Computed values

Calculations on the reaction Si-H* + GaMe3 → Si-GaMe2* + CH4 (ligand exchange on a hydrogen-ended surface) on Si(111):H (one H per top-layer Si) (simulation cell of area 1.15 nm²) with HSE06-D3(BJ)//r2SCAN+rVV10 (remark: not checked against measurements) yield an E(TS) − E(adsorbed reactants) of 1.18 eV, a barrier height measured from the separated reactants of 0.67 eV, a reverse activation barrier E_a,r with respect to the adsorbed products of 1.88 eV and a maximum rise in energy from any state to a later one on the full reaction and desorption profile of 1.18 eV.

Calculations on the reaction Cl* + H* → HCl(g) (recombinative desorption; both atoms leave one Ge atom) with both atoms from the first of two neighbouring top atoms that aren't dimerised (GeH-Cl and GeH-H) on otherwise H-terminated Si(001)-(2×1) with a top layer of Ge (surface supercell of 2.36 nm²) with HSE06-D3(BJ)//r2SCAN+rVV10 (remark: r2SCAN+rVV10 missed its lab check on barriers) yield an activation energy of 1.96 eV and an E_b,rev referenced to the adsorbed products of 0.73 eV.

With RPBE//r2SCAN+rVV10, we obtain for the etch step (*O)2Si(OH)2 + HCOOH(g) → (*O)Si(OCHO)(OH)2 + *OH (HCOOH breaking the Si-O back bond; once the site has reacted with 1 H2O) on amorphous SiO2 with a surface OH concentration of 4.1 × 10¹⁴ cm⁻² (at the Si atom initially coordinated to four O atoms at 1.61, 1.63, 1.63 and 1.63 Å, breaking the 1.63 Å bond, 1.45 nm² supercell) (remark: r2SCAN+rVV10 missed its lab check on barriers; one patch of a glass that a learned potential made; one site of one small amorphous model; the surface is metastable, as it has a lower form) an E(TS) − E(adsorbed reactants) of 1.61 eV, an energy of the transition state with respect to the infinitely separated reactants of 1.38 eV and a reverse activation barrier of 0.98 eV.

With rev-vdW-DF2//r2SCAN+rVV10, we obtain for the reaction N-H* + HfCp(NMe2)3 → N-Hf(C5H5)(NMe2)2* + HNMe2 (HfCp(NMe2)3 = (cyclopentadienyl)tris(dimethylamido)hafnium) on amorphous Si3N4 surface with 4.3 F atoms and 4.3 NH groups per nm² (supercell area of 1.16 nm²) (remark: r2SCAN+rVV10 missed its lab check on barriers; crowded by its periodic images; its edge-sharing tetrahedra may be unusually reactive; one patch of a glass that a learned potential made; other bonds change too; the adsorbed molecule has a nearly broken bond; the slab has a lower form) an E_TS − E_IS, with the adsorbed state as initial state (IS) of 0.64 eV.